{"compound": "Ga vacancy near the GaN(0001)/HfO2 interface", "system": "3.5 Å deep in GaN from interface 1, the Ga-polar (0001) face of GaN in contact with HfO2, 4-fold N coordinated", "method": "HISS", "remark": "one site in one model; the defect moves or rebonds away from this site; includes a wider rearrangement of the stack; the same calculation in HSE06 missed its lab check", "effective correlation energy U (charge +2) [eV]": 1.01}
{"compound": "interstitial O near the interface of HfO2/SiO2 on Si(110)", "system": "1.1 Å into the amorphous HfO2 from interface 3, the second interface of SiO2 with HfO2, bonded to 3 Hf + 1 O at charge 0, bonded to 2 Hf at charge -2", "method": "DFT-HSE06", "remark": "one site in one model; its depth differs with its charge; this method missed its lab check", "effective correlation energy U (charge -1) [eV]": -0.16}
{"compound": "interstitial Ga near the interface of amorphous HfO2 on amorphous InGaZn4O7", "system": "0.1 Å into the amorphous HfO2 from interface 2, bonded to 5 O at charge +3, bonded to 5 O at charge +1", "method": "DFT-r2SCAN", "remark": "one site in one model; the same calculation in HSE06 missed its lab check", "effective correlation energy U (charge +2) [eV]": -1.84}
{"compound": "hydrogen interstitial (H_i) in the vicinity of the SiO2–4H-SiC(11-20) interface", "system": "depth 6.8 Å in 4H-SiC (interface 1), coordination 1C+1Si for q = +1, 4Si for q = -1", "method": "TASK", "remark": "one site in one model; its depth differs with its charge; the same calculation in HSE06 missed its lab check", "effective correlation energy U (charge 0) [eV]": -1.49}
{"compound": "N vacancy close to the Si3N4/GaN interface for the two polar orientations of GaN", "system": "3.7 Å deep in a-Si3N4 on N-face GaN (000-1), interface 2, 3 Si neighbours", "method": "DFT-HSE06", "remark": "one site in one model; includes a wider rearrangement of the stack; the carrier is trapped on other atoms nearby; not converged with the cell's size; this method missed its lab check", "effective correlation energy U (charge +1) [eV]": 0.21, "effective correlation energy U (charge 0) [eV]": 0.37}
{"compound": "near-interface oxygen vacancy in a-La2O3/a-SiO2", "system": "4.1 Å from interface 1 in a-La2O3, coordinated by 4 La", "method": "DFT-HSE06", "remark": "one site in one model; a lower electronic state wasn't relaxed; a nearby site is lower; a lower state of another sort isn't counted; not converged with the cell's size; a lower structure may be missing; this method missed its lab check", "effective correlation energy U (charge +1) [eV]": 0.80}
{"compound": "interstitial H near the interface of GeO2 on Ge(111)", "system": "6.2 Å into the Ge from interface 1, bonded to 2 Ge at charge +1, bonded to 1 Ge at charge -1", "method": "TASK", "remark": "one site in one model; the same calculation in HSE06 missed its lab check", "effective correlation energy U (charge 0) [eV]": -0.31}
{"compound": "an O vacancy near the interface of SiO2 on Si(001)", "system": "3.1 Å into the amorphous SiO2 from interface 2, at a site bonded to 2 Si", "method": "HISS", "remark": "one site in one model; the carrier is trapped on other atoms nearby; its rebonding leaves an atom further out short of a bond; the defect moves or rebonds away from this site; not converged with the cell's size; the same calculation in HSE06 missed its lab check", "effective correlation energy U (charge +1) [eV]": -0.61}